r2SCAN run on barium palladium oxide (Ba9Pd6O2) (space group P-62m), (20-23) slab finished: E_surf = 0.38 J/m²
r2SCAN run on FeIr8 (space group I4/mmm), (411) surface finished: E_surf = 2.75 J/m²
r2SCAN+rVV10 run on (010) KSrRh3PtBi4 surface (space group P-1) finished: E_surf = 0.68 J/m²
r2SCAN run on lanthanum ruthenium boride (LaRu3B2) (space group P6/mmm), (11-21) slab finished: E_surf = 1.91 J/m²
r2SCAN run on scandium molybdenum germanide (ScMoGe) (space group P-62m), (10-11) slab (remark: perhaps lowered by a distortion) finished: E_surf = 1.70 J/m²
r2SCAN run on Mo3Zn intermetallic (space group Pm-3n), (310) slab finished: E_surf = 2.84 J/m²
r2SCAN run on CaPd2Ga (space group Fm-3m), (110) surface finished: E_surf = 0.59 J/m²
r2SCAN run on barium palladium oxide (BaPdO2) (space group Cmcm), (100) slab finished: E_surf = 0.62 J/m²
r2SCAN run on NiPdCuIn (space group Pmmm), (111) surface, no spin finished: E_surf = 1.32 J/m²
r2SCAN+rVV10 run on actinium iodide (AcI3) (space group P21/m), (10-1) slab finished: E_surf = 0.11 J/m²
r2SCAN+rVV10 run on lithium niobium oxide (Li2NbO3) (space group Immm), (001) slab finished: E_surf = 1.21 J/m²
r2SCAN+rVV10 run on Ta4Nb3Te14 (space group P3), (0001) surface finished: E_surf = 0.18 J/m²
r2SCAN run on (111) famatinite-type Cu3AsSe4 surface finished: E_surf = 0.33 J/m²
r2SCAN run on Pt27Cu5 intermetallic (space group I4/mmm), (001) slab finished: E_surf = 2.09 J/m²
r2SCAN run on (001) BaSc3InON surface (space group P4/nmm) finished: E_surf = 0.22 J/m²
r2SCAN run on Ba3Ir2O9 (space group R-3c), (11-26) surface finished: E_surf = 0.67 J/m²